monoclinic Rb$_{2}$LaSbTe$_{3}$S (Pm) by rVV10 => formation energy -1.11 eV per atom
tetragonal TaNb$_{9}$ (P4/mmm) by DFT (PBEsol) => volume 17.4 Å³ per atom
Pd2AlSn (P21/c), -0.8% uniaxial strain along [001] by HSE06 hybrid DFT => volume 17.2 Å³ per atom
TiRhCu2 (I4/mmm), -1.5% uniaxial strain along [100] by BLYP => volume 14.0 Å³ per atom
Ti5W4Al (P4/mmm) by r2SCAN meta-GGA => volume 16.0 Å³ per atom
tetragonal CoAu$_{3}$ (I4/mmm) by EAM (force field) (remark: not the ground state) => shear modulus (Hill average) 39.54 GPa, Young's modulus (Hill average) 110.5 GPa, elastic constant C11 207.1 GPa, elastic constant C12 168.6 GPa, elastic constant C13 164.1 GPa, elastic constant C33 211.1 GPa
tetragonal Ba$_{2}$Cu$_{2}$AsSbF$_{2}$ (P4mm) by HSE06 hybrid DFT => calculated band gap 0.00 eV
Ni3Au4 (I4/mmm) by OFR2 (remark: doubtful: it includes the strain energy of another functional's geometry) => formation energy 0.07 eV per atom
chalcopyrite CuInS$_{2}$, +2% uniaxial strain parallel to [100] by PBEsol+D3 => calculated band gap 0.00 eV [expt.: unstrained CuInS2 (I-42d): band gap 1.53 eV (bulk)]
KNaSrCaBr6 (R3) by HSE06+BSE => refractive index at 589 nm with excitons 1.893
tetragonal Ca$_{3}$Fe$_{2}$O$_{4}$Cl$_{2}$ (I4/mmm) by BEEF-vdW (remark: doubtful: it includes the strain energy of another functional's geometry) => formation energy -2.18 eV per atom
tetragonal HfSiSe (P4/nmm) by DFT-LDA (remark: without LO-TO splitting) => highest zone-center phonon frequency 339 cm⁻¹
U3O8 (Cmmm), +0.75% biaxial strain in the (010) plane by PBEsol+U => largest spin moment on one atom 0.948 μB
rhombohedral La$_{2}$Te$_{2}$S (R$\bar{3}$m), (0001) in-plane biaxial strain of -3% by HSE06+D3 => lattice constant a 4.336 Å, lattice constant c 31.55 Å, density 5.479 g/cm³, mean distance to the nearest neighbour 3.070 Å, shortest distance from La to its first shell of neighbours 3.064 Å, longest distance from La to its first shell of neighbours 3.096 Å
monoclinic GaAl$_{3}$N$_{2}$As$_{2}$ (Cm), (010) in-plane biaxial strain of -1% by DFT (PBEsol) => density of states within about 0.2 eV of the Fermi level 0.028 states/eV per atom, energy relative to the unstrained cell 1.426 meV/atom, mean in-plane stress, positive in tension -1.551 GPa
trigonal Ga$_{3}$Se$_{2}$S (P3m1) by rev-vdW-DF2 => volume 23.8 Å³ per atom
rhombohedral Zr$_{3}$Si$_{3}$N$_{8}$ (R3) by PET-OMat-S (machine-learned potential) => elastic constant C44 80.74 GPa, Poisson's ratio (Hill average) 0.288, longitudinal speed of sound in a polycrystal 7.331 km/s, transverse speed of sound in a polycrystal 3.998 km/s, elastic Debye temperature 579.2 K
tetragonal MnFe$_{2}$Pt$_{2}$Pd (P4/mmm), lattice parameters set to MnFe$_{2}$Pt$_{2}$Ni values by r2SCAN meta-GGA => calculated band gap 0.00 eV
monoclinic Li$_{2}$CoCrO$_{4}$ (C2/m), +1% uniaxial strain parallel to [001] by WC => net magnetic moment 0.00 μB per atom
tetragonal Al$_{3}$N$_{2}$As (I$\bar{4}$m2), (001) in-plane biaxial strain of +0.75% by PET-OMAD-S (machine-learned potential) (remark: without LO-TO splitting) => highest zone-center phonon frequency 598 cm⁻¹
tetragonal Ag$_{4}$La$_{3}$SbO$_{4}$S$_{4}$ (I4mm) by r2SCAN meta-GGA => formation energy -1.88 eV per atom
rhombohedral Si$_{2}$HfVN$_{4}$ (R3m) by r2SCAN meta-GGA => net magnetic moment 0.26 μB per atom
monoclinic CdAsP (C2), 1.5 GPa by PET-OMAD-S (machine-learned potential) => volume 19.9 Å³ per atom
tetragonal V$_{2}$ZrCo$_{3}$ (P4/mmm) by DFT (PBEsol) => calculated band gap 0.00 eV